With SevenNet-0 (machine-learned potential), we obtain for Cu4Sc2Lu2O4Se3S [I4mm] (remark: doubtful: the cell and its end members may not have kept one structure) a ΔE_mix vs. P4mm LuScCu2O2Se2 and P4mm LuScCu2O2S2 of 2.144 meV/atom.